{"formula": "monoclinic CoGe", "xc": "RPBE + Boltzmann transport", "remark": "the same calculation in r2SCAN missed its lab check", "effective electron mean free path at 295 K, ρλ divided by phonon-limited ρ, along a (xx) [nm]": 5.66, "λyy (ρλ/ρph) at 295 K, along b [nm]": 8.56, "λzz at 295 K from ρλ/ρph [nm]": 4.45, "current-weighted mean free path λxx at 295 K (along a) [nm]": 6.96, "electron MFP weighted by current contribution, yy component along b, T = 295 K [nm]": 9.55, "λzz, current-weighted, at 295 K [nm]": 5.38}
{"formula": "LuCu2", "sg": "Imma", "xc": "PBEsol + Boltzmann transport", "remark": "the same calculation in r2SCAN missed its lab check", "a-axis electron mean free path at 295 K, ρλ/ρph [nm]": 6.94, "EMFP at 295 K, ∥ b (ρλ product / phonon-limited resistivity) [nm]": 7.81, "electron mean free path λ along c at 295 K, from the ρλ product and the phonon-limited resistivity [nm]": 6.29, "current-weighted electron mean free path along the a axis at 295 K [nm]": 8.02, "current-weighted average electronic mean free path in the b direction at 295 K [nm]": 9.16, "electron mean free path along [001], weighted by contribution to the current, at 295 K [nm]": 7.08}